Simulation summary

ErFS in P4/nmm, No. 129, (001) face by DFT (r2SCAN) => surface energy 0.52 J/m²
Hg3KPd2 in P6/mmm, No. 191 by DFT (r2SCAN) => bulk modulus 54 GPa
PrAg2Al3 in P6/mmm, (20-21) surface by DFT (r2SCAN) => work function 3.95 eV
F48Fe15PdRb16 in Fmmm, No. 69 by r2SCAN+U => largest atomic moment 3.44 μB, magnetisation 0.02 T
BiInO8Ta2 in P2/c, No. 13, (010) face by DFT (r2SCAN) => surface energy 0.78 J/m²
Sc4Mg3Cu in Im-3m, (211) surface by DFT (r2SCAN) => surface energy 1.18 J/m²
IrRe5Ti6 in Immm, No. 71 by DFT (r2SCAN) => volume 14.9 Å³ per atom
Ca4BiO(BO3)3 in Cm by G₀W₀@r2SCAN => calculated band gap by G0W0 5.05 eV
AgCd2GaS4 in Pmn21, No. 31, (010) face by DFT (r2SCAN) => surface energy 0.40 J/m²
Sr-hardystonite (O7Si2Sr2Zn), (102) face by DFT (r2SCAN) => surface energy 1.09 J/m²
CsI5 in Cmcm, (101) surface by r2SCAN+rVV10 => surface energy 0.14 J/m²
Ni2GaO4 in Fd-3m, (100) surface by RPBE => adsorption energy of H by RPBE -1.08 eV, adsorption energy of Cl by RPBE -1.05 eV, adsorption energy of H less that of Cl by RPBE -0.03 eV
antiperovskite InNSc3, point defect V_N× by r2SCAN with the RPA's correction => energy of a vacancy of N with the RPA's correction 4.94 eV
Cu3Pt4 in R-3m, No. 166 by r2SCAN+rVV10 => shear modulus 84 GPa, Young's modulus 225 GPa
AgTe5 in P-1, No. 2 by optB86b-vdW => formation energy 0.08 eV per atom
As6Ga17InO42 in P1, No. 1 by r2SCANh => calculated band gap 4.34 eV
Ag3LiO2 in Ibam, No. 72 by hybrid DFT (HSE06) => calculated band gap 1.84 eV
K3Ta3O6(BO3)2 in P-62m by DFT (r2SCAN) => calculated band gap 3.25 eV; vs measured: band gap = 4.0 eV (tungsten bronze)
CNb3Si in Cmcm, No. 63, point defect C_i by DFT (r2SCAN) => binding energy of one added C atom -1.78 eV, volume that one added C atom takes up 7.2 Å³, change of the cell's net moment with one C atom added 0.00 μB
CdHg2Se3 in Cc, No. 9 by hybrid DFT (HSE06) => calculated band gap 0.35 eV
Al3Ca3O14SbSi2 in P321, No. 150 by hybrid DFT (HSE06) => calculated least direct gap 6.11 eV
orthorhombic MgGeN2 in Pna21, (120) surface by DFT (r2SCAN) => surface energy 1.95 J/m²
In4O8Ti in C2/m, No. 12, (111) face by DFT (r2SCAN) => surface energy 1.05 J/m²
K2S2 in P-62m by r2SCAN+rVV10 => depth of the self-trapped hole's level 0.89 eV, hole self-trapping energy 0.297 eV
Cu2S2Se2SiZn in C2, No. 5 by an optimally tuned hybrid with spin-orbit coupling => calculated band gap 2.67 eV
AlTlZr6 in P4/mmm, No. 123 by DFT (r2SCAN) => bulk modulus 102 GPa
Bi2Ge3O9 in P63/m, No. 176, point defect Nb_Ge by the study of a defect in HSE06 (with r2SCAN's lattice and size correction) => defect's donor level by HSE06, below the conduction-band bottom 1.08 eV, defect's acceptor level by HSE06, above the valence-band top 3.55 eV, defect's deepest level by HSE06, from the nearer band edge 1.08 eV
Rb5NdO4 in Pbca by DFT (r2SCAN) => density 4.11 g/cm³, energy above competing phases 8 meV/atom
GeLu2O5 in C2/c, No. 15 by r2SCAN+rVV10 => magnetic moment 0.00 μB per atom
AgScSn2 in P4/mmm, No. 123 by DFT (r2SCAN) => bulk modulus 76 GPa
Bi2O6S in C2/c, No. 15, (20-1) face by DFT (r2SCAN) => surface energy 0.48 J/m²
BiTa24W7 in Fm-3m, No. 225 by DFT (r2SCAN) => density 17.21 g/cm³, energy above competing phases 63 meV/atom, cohesive energy 7.78 eV/atom, states at Fermi level 0.91 per eV per atom